r2SCAN+DMFT at 600 K, paramagnetic gives cubic Mo₂ZnO₄ (Fd3̄m) (double counting: following, bands: r2scan, kelvin: 600) a DMFT band gap in the paramagnetic phase of 0.0 eV, a largest long-lived local moment along one axis in paramagnetic DMFT of 1.01 μB and a largest DMFT instantaneous local moment m_inst along the spin quantisation axis of 1.97 μB.
r2SCAN gives tetragonal chalcocite (Cu₂S) a magnetic moment per atom of 0.00 μB per atom.
r2SCANh gives tetragonal GaSc₂Ba₃LiAs₂O₅ (I4̄m2) a theoretical Eg of 1.62 eV.
r2SCAN predicts that orthorhombic FeTbSi (Pnma) has an E_f of -0.52 eV atom⁻¹.
r2SCAN+U predicts that tetragonal ScMnMgO₄ (P4₁22) has an atomic volume of 11.4 Å^3/atom.
r2SCAN predicts that orthorhombic AlIrMn₃ (P2₁2₁2₁) has a modulus of elasticity in shear of 77 GPa and a modulus of elasticity of 193 GPa.
r2SCAN+U gives triclinic Cd₄CuO₅ (P1̄) a mass density of 7.93 g cm⁻³.
r2SCAN+rVV10 gives cubic BiCs₃Te₃ (P2₁3) a mass density of 4.78 g cm⁻³, a decomposition energy ΔEd (compound minus competing phases) of -22 meV per atom and a crystal binding energy relative to isolated atoms of 2.76 eV atom⁻¹.
HSE06 predicts that orthorhombic Al₂MnBO₆ (Pnma) has a HSE06 Young's modulus of 327 GPa, a shear modulus (HSE06) of 131 GPa, a Heyd–Scuseria–Ernzerhof (HSE06) bulk modulus B of 212 GPa and a specific modulus of 79.1 GPa cm³/g.
r2SCAN predicts that perovskite VMnO₃ has an E_f of -2.35 eV atom⁻¹.
HSE06 gives rhombohedral MoGaO₃ (R3̄) an E_f of -1.79 eV atom⁻¹.
r2SCAN+U+rVV10 predicts that Rb2VI4Cl2 (C2/m) has an E_f of -1.25 eV atom⁻¹.
r2SCAN predicts that monoclinic Ru₃Ge (P2₁) has a mass density of 11.22 g cm⁻³, a decomposition energy ΔEd (compound minus competing phases) of 54 meV per atom, a crystal binding energy relative to isolated atoms of 5.77 eV atom⁻¹ and a N(EF) of 0.67 per eV per atom.
r2SCAN+rVV10 predicts that PtO(SeO4) (C2/c) has a magnetic moment per atom of 0.00 μB per atom.
r2SCAN+U gives a (101̄)-oriented triclinic Mn₅SiO₁₂ surface (P1̄) a specific surface energy of 1.49 J/m2.
PBEsol+DMFT at 600 K with a fixed double counting predicts that TcMn2B (Pnma) (double counting: fixed, bands: pbesol, kelvin: 600) has a DMFT magnetic-ion character of the band-edge states (lesser of the two edge values, 0 if there is no gap or a broad band defines it) of 0.00 %.